Formula	Space group	Theory	Heat of formation [eV/atom]
Tl<sub>2</sub>In<sub>10</sub>Ge<sub>3</sub>Te<sub>19</sub>	#5	r2SCAN+rVV10	-0.3
Mg<sub>2</sub>Hg<sub>2</sub>Te<sub>3</sub>I<sub>2</sub>	#119	rev-vdW-DF2	-0.6
Fe<sub>5</sub>Ni<sub>3</sub>	#65	r²SCAN	0.0
LiBe15C8	F-43m	r²SCAN	-0.2
Ni<sub>3</sub>Ga<sub>2</sub>Al	#187	r²SCAN	-0.4
Ti2FeNiAs2	I-42d	r²SCAN	-0.8
BiAsO<sub>3</sub>	#4	r2SCAN+D4	-1.4
HfTaSi	#127	r²SCAN	-0.7
MoNCl	#11	r²SCAN	-0.7
KFePtO<sub>4</sub>	#10	r2SCAN+U	-1.4
SrB<sub>2</sub>C<sub>8</sub>	#15	HSE	-0.2
Tc<sub>3</sub>N	#187	r²SCAN	-0.1
HgGa<sub>2</sub>SiAs<sub>4</sub>	#82	r2SCAN+rVV10	-0.2
CoBe<sub>4</sub>B	#160	r²SCAN	-0.2
B<sub>5</sub>CN<sub>4</sub>	#82	r²SCAN	-0.9
Pd<sub>4</sub>Ag<sub>3</sub>Zn	#166	GGA-PBEsol	-0.2
LiSc<sub>5</sub>Zr<sub>3</sub>N<sub>9</sub>	#42	r²SCAN	-2.0
Sc<sub>3</sub>NbN<sub>4</sub>	#221	GGA-PBEsol	-1.9
Zr<sub>2</sub>GaN	#194	r²SCAN	-1.3
CdAlSbSe	#31	r2SCAN+rVV10	-0.5
NiGe<sub>3</sub>	#204	GGA-PBEsol	0.0
Tl2Sn2S3	C2/c	r2SCAN+rVV10	-0.5
MgCdZnAs<sub>2</sub>	#156	r2SCAN+rVV10	-0.4
La<sub>3</sub>Ti<sub>2</sub>Ge<sub>4</sub>N<sub>11</sub>	#75	r²SCAN	-1.0